Calculated properties

We ran HSE on the N_O-Ba_Hf associate in baddeleyite-type HfO2 (charge +2, spin 1/2, on the O site with 3 Hf at a mean 2.08 Å, about C1 symmetry, nucleus: Hf with 7 O at 2.06 to 2.23 Å and 1 N at 2.67 Å, 2.67 Å from the atom with the most spin) (remark: the isotropic part lacks core polarization) and found that its isotropic ¹⁷⁷Hf hyperfine coupling a is 9.53 MHz and its axial ¹⁷⁷Hf hyperfine coupling b (A∥ = a + 2b) is 2.17 MHz.

We ran PBEsol on HSE06 geometries on the Sr_Hf-Si_Hf associate in ordered Hf0.5Zr0.5O2 (space group Pc, monoclinic) (polar orthorhombic phase, Hf and Zr in alternate (001) planes, charge -1, spin 1/2, about C1 symmetry, nucleus: Hf with 7 O at 2.07 to 2.21 Å, 2.14 Å from the atom with the most spin) (remark: this charge is never the stable one; the isotropic part lacks core polarization) and found that its isotropic ¹⁷⁷Hf hyperfine coupling a is -11.8 MHz and its axial ¹⁷⁷Hf hyperfine coupling b (A∥ = a + 2b) is -0.38 MHz.

When Al on Si's site next to Ti on Hf's site in HfSiO4 (space group I41/amd) (charge +1, spin 1, about C1 symmetry, nucleus: Hf with 8 O at 2.05 to 2.29 Å, 2.2 Å from the atom with the most spin) is calculated with PBEsol on HSE06 geometries (remark: hardly checked against measurements for such a metal; the isotropic part lacks core polarization), the isotropic ¹⁷⁷Hf hyperfine coupling a is -4.95 MHz and the axial ¹⁷⁷Hf hyperfine coupling b (A∥ = a + 2b) is -0.19 MHz.

When the Hf_Al-Ca_Al associate in α-Al2O3 (charge -1, spin 1/2, about C3 symmetry, nucleus: Hf with 6 O at 2.06 to 2.13 Å, part of the defect and with the most spin) is calculated with HSE (remark: hardly checked against measurements for such a metal; the orbital term is left out, and may be large; the isotropic part lacks core polarization), the isotropic ¹⁷⁷Hf hyperfine coupling a is 47.7 MHz and the axial ¹⁷⁷Hf hyperfine coupling b (A∥ = a + 2b) is 11.8 MHz.